Simulation summary

formula; space group; system; theory; remark; result
SnGe3S2Se2; R3m; (11-20) surface, slab thickness = 7.8 Å; HSE06 hybrid DFT; -; conduction band minimum below the vacuum level 3.8 eV
InYb3C; Pm-3m; -; r2SCAN meta-GGA; doubtful; electronic DOS in a window of about ±0.4 eV centered on the Fermi energy 5.191 states/eV per atom
Au3Nb13; Pmmm; neutral V_Au (site 1 of 2), 32 atoms per supercell; GGA-PBEsol; -; "average outward displacement of the defect's nearest neighbors -0.070 Å; max. displacement of host atoms 0.101 Å"
PtNi4CuAl6; P4mm; neutral Pt-on-Al antisite (next to 6 Al, 2 Cu and 6 Ni), 24-atom cell, from the pure elements; r2SCAN meta-GGA; -; E_form 0.4 eV
vanadium diselenide; -; I_Se in a sheet, 1 out of 24; GGA-PBEsol; doubtful; workfunction 5.3 eV
ZrHf2Sc8; P-1; Ta_Sc (next to 2 Hf, 9 Sc and 1 Zr), 1 out of 24; r2SCAN meta-GGA; -; "cell parameter a 4.538 Å; b 7.216 Å; c 8.584 Å; average distance from the impurity site to the 12 nearest atoms 3.167 Å; change in cell volume per atom -1.252 %"
NiGeO3; R-3; (11-20) surface, slab thickness = 4.9 Å; GGA-PBEsol; -; surface formation energy 1.5 J m-2
CaSr4Ba7; P-3m1; -; PET-MAD-S 1.6 (machine-learned potential); -; "elastic stiffness constant C44 3.71 GPa; Voigt-Reuss-Hill Poisson ratio ν_VRH 0.301; longitudinal sound velocity vl (polycrystalline) 2.028 km s⁻¹; S-wave velocity of the polycrystalline material 1.081 km s⁻¹; Debye temperature from elastic wave velocities 92.53 K"
Co2Fe9Mn; P4/mmm; neutral V_Fe (site 1 of 4), 24 atoms per supercell; r2SCAN meta-GGA; -; "average outward displacement of the defect's nearest neighbors -0.106 Å; max. displacement of host atoms 0.124 Å"
Hg4MgSTe4; I-4m2; (1 0 0) surface, slab thickness = 9.1 Å; r2SCAN meta-GGA; -; conduction band minimum below the vacuum level 4.5 eV
NbVMn2; P4/mmm; -; SevenNet-0 (machine-learned potential); -; "modulus of rigidity (Hill average) 19.75 GPa; E_Hill 57.47 GPa; elastic stiffness constant C11 314.2 GPa; elastic stiffness constant C12 144.2 GPa; elastic stiffness constant C13 170.4 GPa; elastic stiffness constant C33 331.4 GPa"
Pd5Zr3; P4/mmm; -; GGA-PBEsol; -; mean atomic volume 17 Å³ per atom
Ni5PdSe8; I-4m2; neutral Se_Ni (4-fold site), 28 atoms per supercell; GGA-PBEsol; -; electronic DOS in a window of about ±0.4 eV centered on the Fermi energy 0.540 states/eV per atom
NiTa; P4/nmm; Mo_Ta, 1 out of 16; r2SCAN+SOC; -; electronic DOS in a window of about ±0.4 eV centered on the Fermi energy 0.546 states/eV per atom
ZnCa2O3; Cmc2_1; (1 0 0) surface, slab thickness = 11.2 Å; HSE06 hybrid DFT; -; calculated minimum direct energy gap 3.250 eV
GaCo2V; Fm-3m; Ir_Co, x_Ir = 25%; PBEsol+SOC; -; "electronic DOS in a window of about ±0.4 eV centered on the Fermi energy 0.753 states/eV per atom; total magnetic moment per cell 4.03 Bohr magnetons; highest spin magnetic moment among all atomic sites 1.166 Bohr magnetons; largest magnitude of the atomic orbital moment μL 0.023 Bohr magnetons"